Cd4ZnTe5 (R3m), (01-120) surface
functional: r2SCAN+rVV10
semilocal EA: 4.28 eV
ionisation energy I at the semilocal level: 5.43 eV

Ba2HfO4 (I4/mmm), (001) surface
functional: r2SCAN+rVV10
semilocal EA: 0.16 eV
ionisation energy I at the semilocal level: 3.92 eV

W₁₁MoO₃₆ (Pmmm, #47), (001) surface
functional: r2SCAN+rVV10
semilocal EA: 7.13 eV
ionisation energy I at the semilocal level: 7.97 eV

hexagonal Y₂O₂S (P-3m1, #164), (01-11) surface
functional: r2SCAN+rVV10
semilocal EA: 2.25 eV
ionisation energy I at the semilocal level: 5.68 eV

HgGa₂Te₂ (R-3m, #166), (0001) surface
functional: r2SCAN+rVV10
semilocal EA: 4.31 eV
ionisation energy I at the semilocal level: 4.69 eV

MgZn₂S₃ (Cmc2₁, #36), (100) surface
functional: r2SCAN+rVV10
semilocal EA: 3.42 eV
ionisation energy I at the semilocal level: 6.67 eV

KAlTe₂ (I4/mcm, #140), (110) surface
functional: r2SCAN+rVV10
remark: about 2.2 eV more on a face of like energy
semilocal EA: 1.32 eV
ionisation energy I at the semilocal level: 3.42 eV

Li₃LuO₃ (R-3, #148), (0001) surface
functional: r2SCAN
semilocal EA: -1.08 eV
ionisation energy I at the semilocal level: 4.00 eV

IrBe₄Al (F-43m, #216), (110) surface
functional: r2SCAN+rVV10
remark: a learned potential puts a cut that couldn't be used 0.39 J/m² lower
semilocal EA: 4.02 eV
ionisation energy I at the semilocal level: 4.88 eV

TbNbO₄ (P2/c, #13), (010) surface
functional: r2SCAN+rVV10
remark: 4f levels left out
semilocal EA: 3.83 eV
ionisation energy I at the semilocal level: 7.69 eV

SmTmO3 (Pnma), (100) surface
functional: r2SCAN+rVV10
remark: about 0.4 eV more on a face of like energy; 4f levels left out
semilocal EA: 0.63 eV
ionisation energy I at the semilocal level: 6.09 eV

InAl2N3 (Cmc21), (100) surface
functional: r2SCAN
semilocal EA: 3.06 eV
ionisation energy I at the semilocal level: 5.85 eV

Pb₂Bi₂Po₂S₃ (P-3m1, #164), (0001) surface
functional: r2SCAN+rVV10
semilocal EA: 4.23 eV
ionisation energy I at the semilocal level: 4.68 eV

HfGeO₄ (I4₁/a, #88), (001) surface
functional: r2SCAN
semilocal EA: 3.04 eV
ionisation energy I at the semilocal level: 8.06 eV

SrV₄O₁₀ (P-1, #2), (001) surface
functional: r2SCAN+rVV10
semilocal EA: 4.83 eV
ionisation energy I at the semilocal level: 5.44 eV

GeAs (C2/m), (20-1) surface
functional: r2SCAN+rVV10
semilocal EA: 4.20 eV
ionisation energy I at the semilocal level: 4.67 eV

chalcopyrite BeSnAs2 (I-42d), (110) surface
functional: r2SCAN+rVV10
semilocal EA: 4.25 eV
ionisation energy I at the semilocal level: 5.12 eV

BiSbTe3 (R3m), (0001) surface
functional: r2SCAN+rVV10
semilocal EA: 4.43 eV
ionisation energy I at the semilocal level: 4.92 eV

cinnabar-type CdTe, (10-12) surface
functional: r2SCAN+rVV10
semilocal EA: 4.69 eV
ionisation energy I at the semilocal level: 5.46 eV
experiment: CdTe (F-43m): ionisation energy 5.8 eV; CdTe (zinc blende, F-43m): electron affinity 4.3 eV

ZnSnF₄ (C2, #5), (100) surface
functional: r2SCAN+rVV10
semilocal EA: 2.61 eV
ionisation energy I at the semilocal level: 6.36 eV

wolframite-type MnMoO₄ (P2/c, #13), (010) surface
functional: r2SCAN+rVV10
semilocal EA: 4.25 eV
ionisation energy I at the semilocal level: 5.38 eV

Pb3(BO3)2 (C2/m), (001) surface
functional: r2SCAN+rVV10
semilocal EA: 2.21 eV
ionisation energy I at the semilocal level: 5.26 eV

scheelite-type CaSeO₄, (001) surface
functional: r2SCAN+rVV10
semilocal EA: 4.14 eV
ionisation energy I at the semilocal level: 8.15 eV

Na₂GeTeO₆ (P-31c, #163), (0001) surface
functional: r2SCAN
semilocal EA: 1.43 eV
ionisation energy I at the semilocal level: 5.16 eV